DFT results

Formula	Symmetry	Functional	Remark	Magnetic moment per atom [μ_B/atom]
Tl2MnBr6	Fm-3m	LDA	-	0.33
Fe2Ru2V3	R-3m	r²SCAN	doubtful	0.40